DFT results

formula; system; theory; remark; ²⁷Al isotropic hyperfine coupling constant [MHz]; ²⁷Al anisotropic hyperfine constant b (A∥ = a + 2b) [MHz]
aluminium nitride; germanium-magnesium pair (Ge_Al–Mg_Al), charge -1, spin 1/2, about C1 symmetry, nucleus: Al with 4 N at 1.83 to 1.91 Å, 3.21 Å from the atom with the most spin; PBEsol on HSE06 geometries; "this charge is never the stable one; rough, as it's sensitive to the k-mesh; the isotropic part lacks core polarization"; 16.7; 1.20
α-aluminum(III) oxide; germanium-magnesium pair (Ge_Al–Mg_Al), charge +1, spin 1/2, about C1 symmetry, nucleus: Al with 6 O at 1.79 to 2.22 Å, 2.22 Å from the atom with the most spin; DD-PBE0 on HSE06 geometries; "HSE06, which gave the structure, may spread the hole too far; the isotropic part lacks core polarization"; -18.9; 1.33